DFT results

Cu2AgGe [No. 6], under uniaxial strain of -3% in the [010] direction by PET-OMAD-S (machine-learned potential) -> energy relative to the unstrained structure 3.157 meV/atom, applied uniaxial stress (σ > 0 for tension) -2.490 GPa
GeSi7 [C2/m], +0.75% biaxial strain in the (010) plane by MACE-MPA-0 (machine-learned potential) -> energy relative to the unstrained structure 1.345 meV/atom, average in-plane normal stress (+ tensile, − compressive) 1.338 GPa
Si6CGe5 [No. 156], +3% biaxial strain parallel to (0001) by DFT-PBEsol (remark: doubtful) -> energy relative to the unstrained structure 19.90 meV/atom
calcium hexaboride [No. 221], +2.4% (110) biaxial strain, out-of-plane dimension fixed by PBE+D4 (remark: doubtful: it includes the strain energy of another functional's geometry) -> energy relative to the unstrained structure 20.02 meV/atom
NbTaLi2O6 [No. 148], -1% biaxial strain parallel to (0001) by PET-MAD-S 1.6 (machine-learned potential) -> energy relative to the unstrained structure 1.588 meV/atom, average in-plane normal stress (+ tensile, − compressive) -2.401 GPa
strontium hafnate [No. 127], under uniaxial strain of +0.75% in the [110] direction by DFT-PBEsol -> energy relative to the unstrained structure 0.576 meV/atom, applied uniaxial stress (σ > 0 for tension) 2.071 GPa
SiGe [P3m1], +2.4% uniaxial strain along [11-20] by PET-OMat-S (machine-learned potential) -> energy relative to the unstrained structure 4.821 meV/atom, applied uniaxial stress (σ > 0 for tension) 2.928 GPa
rock-salt cadmium telluride, under uniaxial strain of -1.5% in the [110] direction by PET-OMat-S (machine-learned potential) -> energy relative to the unstrained structure 0.973 meV/atom, applied uniaxial stress (σ > 0 for tension) -0.716 GPa